Computed values

| formula | space group | method | calculated widest gap near the Fermi level [eV] | calculated gap between filled and empty levels [eV] |
|---|---|---|---|---|
| In2Al2P3As | P3m1 | DD-r2SCANH | 2.357 | 2.357 |